r2SCAN+rVV10 gives a fluorite-type PrH2(111)/cubic Ir(110) junction a work of separation of 3.45 J/m², a shortest distance across of 1.66 Å and a contact potential of -2.13 eV.

r2SCAN+rVV10 predicts that Aem2 Bi2TeO5(100) on P4/nmm SnO(001) has a work of separation of 0.28 J/m², a shortest distance across of 3.31 Å and an interface dipole of -0.55 eV.